{"compound": "Sb3AsTe6", "space_group": "P21/m", "method": "r2SCAN+rVV10", "calculated Kane energy at the minimum direct band gap [eV]": 0.52}
{"compound": "NaLuGeO4", "space_group": "Pnma", "system": "gap: HSE06, wavelength: 589, thickness: 500", "method": "r²SCAN", "calculated Kane energy at the minimum direct band gap [eV]": 0.00}
{"compound": "chalcopyrite GaLiTe2", "space_group": "I-42d", "system": "gap: HSE06, wavelength: 589, thickness: 500", "method": "r²SCAN", "calculated Kane energy at the minimum direct band gap [eV]": 3.12}
{"compound": "GaY3S6", "space_group": "Cmc21", "method": "r²SCAN", "calculated Kane energy at the minimum direct band gap [eV]": 0.00}
{"compound": "ZnBe3Se4", "space_group": "P-43m", "method": "r2SCAN+rVV10", "calculated Kane energy at the minimum direct band gap [eV]": 0.00}
{"compound": "Nb2SnO6", "space_group": "C2/c", "system": "gap: HSE06, wavelength: 589, thickness: 500", "method": "r²SCAN", "calculated Kane energy at the minimum direct band gap [eV]": 0.29}
{"compound": "Y2O2Te", "space_group": "I4/mmm", "method": "r²SCAN", "calculated Kane energy at the minimum direct band gap [eV]": 7.49}
{"compound": "In2V2O7", "space_group": "C2/m", "method": "r²SCAN", "calculated Kane energy at the minimum direct band gap [eV]": 0.46}
{"compound": "NbNaKOF5", "space_group": "P4/nmm", "method": "r²SCAN", "calculated Kane energy at the minimum direct band gap [eV]": 0.00}
{"compound": "InHgCuTe3", "space_group": "C2221", "method": "r²SCAN", "calculated Kane energy at the minimum direct band gap [eV]": 6.51}
{"compound": "orthorhombic CdP2", "method": "r²SCAN", "calculated Kane energy at the minimum direct band gap [eV]": 0.09}
{"compound": "Ra2Cu3O5", "space_group": "Cmmm", "method": "r2SCAN+U", "calculated Kane energy at the minimum direct band gap [eV]": 0.23, "calculated energy of the absorption threshold above the fundamental gap [eV]": 0.33, "optical birefringence at 589 nm": 1.096, "refractive index n (λ = 589 nm)": 2.44}